Calculated properties

Within DFT-r2SCAN, Cs3CuO3 (C2/m, No. 12) is found to have a crystal density of 5.36 g/cm³, an energy relative to competing phases of 34 meV/atom and an atomization energy per atom of 3.19 eV per atom.
AgPO3 (R3) was studied in DFT-PBE, where its crystal density equals 1.39 g/cm³, its energy relative to competing phases equals 36 meV/atom and its atomization energy per atom equals 4.57 eV per atom.